Simulation summary

## LiRhS2 (space group P-3m1)
PBEsol results
average volume per atom: 15.3 Å^3/atom

## BeZnS$_{2}$ (space group Pmc2$_{1}$)
r2SCAN+SOC results
average volume per atom: 16.9 Å^3/atom

## Cs$_{2}$MnCl$_{5}$Br (space group I4mm)
r2SCAN+rVV10 results
average volume per atom: 29.2 Å^3/atom

## Fe$_{4}$Pt$_{4}$AlGa (space group P2/m)
MACE-MPA-0 (machine-learned potential) results
average volume per atom: 14.0 Å^3/atom